Task: estimate the RPBE result for a (10-10)-oriented surface of WCo (P6_3/mmc).
Answer: adsorption energy of H by RPBE -0.89 eV

Task: estimate the r2SCAN meta-GGA result for the neutral Va_N defect in Zr13Nb3N16 (Pm-3m) (N-rich limit).
Answer: formation energy 0.63 eV

Q: What does RPBE give for the (001) surface of W2Al (P4/nmm) (slab: large)?
A: The adsorption energy of H by RPBE is -0.17 eV.

Task: estimate the r2SCAN+rVV10 result for Cs2Cd3S4 (Ibam).
Answer: net magnetic moment 0.00 μB/atom

Q: What does HSE06 hybrid DFT give for Si2C2H (P-3m1)?
A: The theoretical least direct gap is 4.05 eV.

Q: What does r2SCAN+rVV10 give for Ni7AuGa16S32 (C2/m)?
A: The net magnetic moment is 0.00 μB/atom.

Q: What does r2SCAN+rVV10 give for a (10-2)-oriented surface of PtSbI (P2_1/m)?
A: The surface energy is 0.21 J/m2.

Task: estimate the r2SCAN meta-GGA result for a (130)-oriented surface of KNd2CuS4 (Cmcm) (remark: 4f levels left out).
Answer: ionization energy 4.34 eV

Q: What does r2SCAN meta-GGA give for RhGeTe (Pbca)?
A: The net magnetic moment is 0.00 μB/atom.

Q: What does r2SCAN meta-GGA give for Ta5Nb2Te (P2_1/c)?
A: The volume is 20.9 Å³/atom.

Q: What does r2SCAN+rVV10 give for wurtzite CdTe?
A: The mean surface energy of the equilibrium shape is 0.39 J/m² and the flatness of the equilibrium shape is 1.

Q: What does r2SCAN+rVV10 give for the (010) surface of BiGaHf2Ti4O16 (P-1)?
A: The semilocal electron affinity is 5.59 eV and the semilocal ionisation energy is 8.07 eV.

Task: estimate the r2SCAN meta-GGA result for GaBF4 (P2_13).
Answer: formation energy -2.61 eV/atom

Q: What does r2SCAN meta-GGA give for Zr2ON2 (P1) (spin-restricted)?
A: The theoretical band gap is 2.15 eV.

Q: What does r2SCAN+rVV10 give for the neutral Va_Te defect in Ca9Sb2Te6 (P-31m) (Te-rich limit)?
A: The formation energy is 4.27 eV.

Task: estimate the r2SCAN+rVV10 result for a (100)-oriented surface of Zn5In4As4Te5 (Cmc2_1).
Answer: surface energy 0.50 J/m2

Task: estimate the HSE06 hybrid DFT result for InGa2N3 (Cmc2_1).
Answer: theoretical least direct gap 1.99 eV and density 6.49 g/cm³

Q: What does HSE06 hybrid DFT give for ZnAl2Te4 (Pmn2_1) (carriers: holes)?
A: The hole mass in HSE06, in the lightest direction is 0.28 mₑ, the hole mass in HSE06, in the heaviest direction is 1.02 mₑ, the assured density-of-states mass of the holes in HSE06 is 0.54 mₑ, the complexity factor of the holes in HSE06 is 1.0, the assured complexity factor of the holes in HSE06 is 1.0 and the least vertical distance from the holes' band to the next, near its edge, in HSE06 is 0.10 eV.

Q: What does r2SCAN meta-GGA give for the (11-26) surface of MgSn(BO3)2 (R-3)?
A: The surface energy is 1.27 J/m2.

Q: What does r2SCANh give for BaCeTiN3 (P2_1/c) (remark: the magnetic order is undecided)?
A: The largest atomic moment is 0.93 μB, the magnetisation is 0.11 T and the lead of parallel spins over the best other order is 0.0 meV per magnetic atom.

Q: What does r2SCAN+rVV10 give for the neutral Va_Cd defect in Cd6Te5S (P-42_1m)?
A: The change of the net moment by a vacancy is 0.00 μB.

Q: What does r2SCAN meta-GGA give for KNbO3 (P2/c)?
A: The bulk modulus is 47 GPa.
Experiment gives KNbO3 (orthorhombic, Amm2) a bulk modulus of 143 GPa (300 K, isothermal, Murnaghan fit to 12 GPa, high-pressure X-ray diffraction).

Q: What does r2SCAN meta-GGA give for a (130)-oriented surface of Zn4In (Cmcm)?
A: The surface energy is 0.60 J/m2.

Task: estimate the r2SCAN+D4 result for bayerite Al(OH)3.
Answer: shear modulus 27 GPa and Young's modulus 70 GPa